Computed values

dissociation of adsorbed Ru(OH) into adsorbed RuO and H on Ru(0001) / optB88-vdW//rev-vdW-DF2 (remark: the same calculation in rev-vdW-DF2 missed its lab check) / activation barrier from the adsorbed reactant 1.34 eV
Rh(CH₂CHCH₂)₂(CH₂CHCH)* → Rh(CH₂CHCH₂)₂* + CH₂CHCH* on Rh(111) / r2SCAN+rVV10//rev-vdW-DF2 (remark: the same calculation in rev-vdW-DF2 missed its lab check; the saddle has no imaginary mode on a rigid slab; the slab's lower magnetic state isn't used) / activation barrier from the adsorbed reactant 0.15 eV
surface reaction MoO₂(NH)Cl(ads) → MoO₂NCl(ads) + H(ads) on the Mo/N-terminated (001) plane of β-Mo₂N / r2SCAN+rVV10//rev-vdW-DF2 (remark: the same calculation in rev-vdW-DF2 missed its lab check; the program warned about an electronic state) / activation barrier from the adsorbed reactant 1.44 eV
reaction Mo(CH2CHCH2)Cp(CO)2* → Mo(CH2CHCH2)Cp(CO)* + CO* on Mo(110) precovered with 4.6 O per nm², A = 1.75 nm² / rev-vdW-DF2 (remark: this method missed its lab check on clean surfaces' barriers) / activation barrier from the adsorbed reactant 0.25 eV / energy of the transition state relative to the gas-phase reactant -4.39 eV / energy of the transition state less that on the clean surface, both relative to the gas 0.40 eV
CCHCC* → CHC* + C2* on Ir(211) / rev-vdW-DF2 (remark: this method missed its lab check) / activation barrier from the adsorbed reactant 1.07 eV
reaction AlH(EtCp)* → AlH* + (EtCp)* on Al/Ni-terminated NiAl(110) / r2SCAN+rVV10//rev-vdW-DF2 (remark: the same calculation in rev-vdW-DF2 missed its lab check) / activation barrier from the adsorbed reactant 1.77 eV
reaction Hdmap* → dmap* + H* on Ni/Si-terminated NiSi(111), Hdmap: 1-dimethylamino-2-propanol, dmap: 1-dimethylamino-2-propoxide / optB88-vdW//rev-vdW-DF2 (remark: the same calculation in rev-vdW-DF2 missed its lab check) / activation barrier from the adsorbed reactant 0.42 eV / energy of the transition state relative to the gas-phase reactant -0.98 eV
splitting of chemisorbed AlH₃F into adsorbed AlH₃ and a fluorine adatom on Al-terminated Al₃Ta(110) / rev-vdW-DF2 (remark: this method missed its lab check; only an estimate, as no saddle converged) / activation barrier from the adsorbed reactant 0.21 eV